Simulation summary

gaseous CF3NF2, name: pentafluoromethylamine
functional: binary-encounter-Bethe (BEB) theory on G0W0 levels//ωB97X-D3(BJ)
remark: not checked against measurements
total electron-impact ionization cross section at 15 eV: 0.0912 Å²
total electron-impact ionization cross section at 20 eV: 0.825 Å²
total electron-impact ionization cross section at 30 eV: 3.31 Å²
total electron-impact ionization cross section at 50 eV: 6.41 Å²
total electron-impact ionization cross section at 70 eV: 7.85 Å²
total electron-impact ionization cross section at 100 eV: 8.61 Å²